Calculations on TlCuTc2O8 in C2/m with r²SCAN yield a calculated smallest direct gap including spin–orbit coupling (SOC) of 0.71 eV.

With r²SCAN, we obtain for TlYBi2O6 in R3 a calculated smallest direct gap including spin–orbit coupling (SOC) of 2.86 eV.

With r²SCAN, we obtain for LiScNiSn in F-43m a calculated smallest direct gap including spin–orbit coupling (SOC) of 0.98 eV.

With r²SCAN, we obtain for Rb2TiTeO6 in R3 a calculated smallest direct gap including spin–orbit coupling (SOC) of 2.73 eV.

Calculations on Cs2ThBr4Cl2 in C2/m with r2SCAN+rVV10 yield a calculated smallest direct gap including spin–orbit coupling (SOC) of 4.48 eV.

Calculations on Tl2HfBr4Cl2 in C2/m with r2SCAN+rVV10 yield a calculated smallest direct gap including spin–orbit coupling (SOC) of 3.44 eV.

With r2SCAN+rVV10, we obtain for Ga2SnBr6 in R3 a calculated smallest direct gap including spin–orbit coupling (SOC) of 2.62 eV.

Calculations on Cs6Au5H in C2/m with r²SCAN yield a calculated smallest direct gap including spin–orbit coupling (SOC) of 1.95 eV.

With r2SCAN+rVV10, we obtain for CsK2TlBr6 in R3 a calculated smallest direct gap including spin–orbit coupling (SOC) of 2.22 eV.

With r2SCAN+rVV10, we obtain for Cs2TiI5Br in I4mm a calculated smallest direct gap including spin–orbit coupling (SOC) of 0.84 eV.

Calculations on Ag2HgTeBr2 in Cmc2_1 with r2SCAN+rVV10 yield a calculated smallest direct gap including spin–orbit coupling (SOC) of 1.26 eV.

With r²SCAN, we obtain for RaSi7N10 in Pc a calculated smallest direct gap including spin–orbit coupling (SOC) of 4.91 eV.

With r2SCAN+rVV10, we obtain for ZrSnBr6 in C2/m a calculated smallest direct gap including spin–orbit coupling (SOC) of 2.00 eV.

With r²SCAN, we obtain for Li3Sn2Cl7 in Cmc2_1 a calculated smallest direct gap including spin–orbit coupling (SOC) of 3.45 eV.

With r²SCAN, we obtain for Hf(AsO4)F in C2/m a calculated smallest direct gap including spin–orbit coupling (SOC) of 5.51 eV.

Calculations on Na7Al2Sb5 in P2_1/m with r2SCAN+rVV10 yield a calculated smallest direct gap including spin–orbit coupling (SOC) of 0.67 eV.

Calculations on TlCuTiTe3 in P2_1/m with r2SCAN+rVV10 yield a calculated smallest direct gap including spin–orbit coupling (SOC) of 0.11 eV.

Calculations on Rb5BiO4F2 in Amm2 with r2SCAN+rVV10 yield a calculated smallest direct gap including spin–orbit coupling (SOC) of 2.55 eV.

Calculations on CsRbWS4 in P21/m with r2SCAN+rVV10 yield a calculated smallest direct gap including spin–orbit coupling (SOC) of 2.41 eV.

With r2SCAN+rVV10, we obtain for SbPSe3 in Pnma a calculated smallest direct gap including spin–orbit coupling (SOC) of 0.66 eV.

Calculations on KCaSbCl6 in P312 with r2SCAN+rVV10 yield a calculated smallest direct gap including spin–orbit coupling (SOC) of 3.47 eV.

Calculations on TlAg5F6 in C2/m with r²SCAN yield a calculated smallest direct gap including spin–orbit coupling (SOC) of 1.58 eV.

With r2SCAN+rVV10, we obtain for HgH4TeO6 in Pna2_1 a calculated smallest direct gap including spin–orbit coupling (SOC) of 2.81 eV.

Calculations on TlBiI4 in C2/c with r2SCAN+rVV10 yield a calculated smallest direct gap including spin–orbit coupling (SOC) of 1.23 eV.

Calculations on Rb3YTa2O8 in P-3m1 with r²SCAN yield a calculated smallest direct gap including spin–orbit coupling (SOC) of 5.04 eV.

With r2SCAN+rVV10, we obtain for CsRbNaSb in P-3m1 a calculated smallest direct gap including spin–orbit coupling (SOC) of 0.63 eV.

Calculations on ZnSb2 in P4_32_12 with r2SCAN+rVV10 yield a calculated smallest direct gap including spin–orbit coupling (SOC) of 0.98 eV.

Calculations on Rb4US5 in I4 with r2SCAN+rVV10 yield a calculated smallest direct gap including spin–orbit coupling (SOC) of 0.99 eV.

Calculations on SrTe3 in P-42_1m with r2SCAN+rVV10 yield a calculated smallest direct gap including spin–orbit coupling (SOC) of 0.98 eV.

Calculations on Ca4BiSbS in Cmcm with r2SCAN+rVV10 yield a calculated smallest direct gap including spin–orbit coupling (SOC) of 0.92 eV.

Calculations on TlZnInS3 in P21/m with r2SCAN+rVV10 yield a calculated smallest direct gap including spin–orbit coupling (SOC) of 2.06 eV.

With r2SCAN+rVV10, we obtain for AuBr2Cl in P2_1/c a calculated smallest direct gap including spin–orbit coupling (SOC) of 1.22 eV.